Q: What does DFT-r2SCAN give for Y3Ni3Al (Cmcm) (remark: metallic, and in good metals electrons carry most of the heat)?
A: The Pugh's ductility index (B/G) is 3.92, the speed of longitudinal sound waves is 4.54 km s⁻¹, the transverse speed of sound is 1.98 km s⁻¹, the Debye velocity is 2.24 km s⁻¹, the Debye temperature θD is 249 K and the minimal lattice thermal conductivity (k_min) is 0.66 W/(m K).

Q: What does DFT-r2SCAN give for AgScF5 (Immm)?
A: The mean atoms-in-molecules (AIM) basin volume for Ag is 16.1 Å3, the mean atoms-in-molecules (AIM) basin volume for Sc is 8.0 Å3 and the mean atoms-in-molecules (AIM) basin volume for F is 16.2 Å3.

Task: estimate the DFT-r2SCAN result for Nb2Pd9Te (P4/mmm).
Answer: Nb–Pd nearest-neighbor distance 2.67 Å, dNN(Pd–Pd) 2.75 Å and Pd–Te nearest-neighbor distance 2.80 Å

Q: What does DFT-r2SCAN give for YMn2Ga2C (P4/mmm)?
A: The elastic stiffness C11 is 226 GPa, the elastic stiffness C12 is 55.5 GPa, the elastic stiffness C13 is 68.9 GPa, the elastic stiffness C33 is 198 GPa, the elastic stiffness C44 is 75.0 GPa and the elastic stiffness C66 is 82.6 GPa.